We ran DFT-r2SCAN on a neutral In monovacancy (site 4 of 5) in GaIn5As3Sb3 [Cm, No. 8] (36-atom cell) and found that its calculated HOMO-LUMO energy gap ΔEHL is 0.000 eV.